First-principles data

TaMo [P4/nmm], (113) surface | r2SCAN | surface energy: 3.21 J/m²